First-principles data

tetragonal CoBr₂ (space group P4₂/nmc) | r2SCAN+U | largest atomic moment: 2.60 μB | magnetisation: 0.00 T | lead of parallel spins over the best other order: -26.9 meV per magnetic atom [experiment: CoBr2 (hexagonal, P-3m1): ordered moment 2.8 μB (for Co, neutron diffraction)]
monoclinic TaCu₂O₃ (space group P2/c) | r²SCAN (remark: the magnetic order is undecided) | largest atomic moment: 0.64 μB | magnetisation: 0.04 T | size of the spin polarisation at Fermi level: 45 % | lead of parallel spins over the best other order: 0.0 meV per magnetic atom
MoMn7As6 (space group C2/m) | r2SCAN+rVV10 | largest atomic moment: 3.85 μB | magnetisation: 0.00 T | size of the spin polarisation at Fermi level: 0.00 % | lead of parallel spins over the best other order: -73.9 meV per magnetic atom
orthorhombic ZrNiO₃ (space group Pnma) | r2SCAN+U | largest atomic moment: 1.65 μB | magnetisation: 0.00 T | lead of parallel spins over the best other order: -36.9 meV per magnetic atom
tetragonal Ti₂CaO₄ (space group I4₁/a) | r2SCANh | largest atomic moment: 0.66 μB | magnetisation: 0.00 T | lead of parallel spins over the best other order: -25 meV per magnetic atom
tetragonal Fe₃Cr₅Ba (space group P4/nmm) | r²SCAN (remark: the magnetic order is undecided) | largest atomic moment: 3.33 μB | magnetisation: 0.24 T | size of the spin polarisation at Fermi level: 15 %
tetragonal CuBa₂Te₃ (space group P4̄m2) | r²SCAN (remark: the magnetic order is undecided) | largest atomic moment: 0.16 μB | magnetisation: 0.00 T | size of the spin polarisation at Fermi level: 0.00 % | lead of parallel spins over the best other order: -1 meV per magnetic atom
monoclinic Fe₃MnGe₄ (space group Cm) | r²SCAN | largest atomic moment: 2.98 μB | magnetisation: 0.95 T | size of the spin polarisation at Fermi level: 29 % | lead of parallel spins over the best other order: 6.5 meV per magnetic atom
monoclinic TiHfTlKTe₄ (space group P2/m) | r²SCAN | largest atomic moment: 1.36 μB | magnetisation: 0.00 T | size of the spin polarisation at Fermi level: 5 % | lead of parallel spins over the best other order: -5 meV per magnetic atom
orthorhombic Pd₁₁CoTi₄ (space group Amm2) | PBEsol | largest atomic moment: 0.58 μB | magnetisation: 0.02 T | size of the spin polarisation at Fermi level: 66 % | lead of parallel spins over the best other order: 4 meV per magnetic atom
orthorhombic FeTl₃I₅ (space group Ibam) | r2SCAN+U+rVV10 | largest atomic moment: 3.58 μB | magnetisation: 0.00 T | lead of parallel spins over the best other order: -1 meV per magnetic atom
orthorhombic ZnCuMnP₂ (space group Pnma) | r2SCAN+rVV10 | largest atomic moment: 3.50 μB | magnetisation: 0.00 T | size of the spin polarisation at Fermi level: 0.00 % | lead of parallel spins over the best other order: -77 meV per magnetic atom
monoclinic VNb₂O₇ (space group C2/c) | r2SCAN+U+rVV10 (remark: the magnetic order is undecided) | largest atomic moment: 0.85 μB | magnetisation: 0.10 T | lead of parallel spins over the best other order: 0.0 meV per magnetic atom
NiFeHfO5 (space group Pbca) | r2SCAN+U | largest atomic moment: 3.82 μB | magnetisation: 0.00 T | lead of parallel spins over the best other order: -69 meV per magnetic atom
monoclinic TiGa₂O₂ (space group Cm) | r²SCAN (remark: the magnetic order is undecided) | largest atomic moment: 0.28 μB | magnetisation: 0.04 T | size of the spin polarisation at Fermi level: 44 %
Cr3Nb2WO12 (space group I41md) | r2SCAN+U | largest atomic moment: 2.46 μB | magnetisation: 0.60 T | lead of parallel spins over the best other order: 5 meV per magnetic atom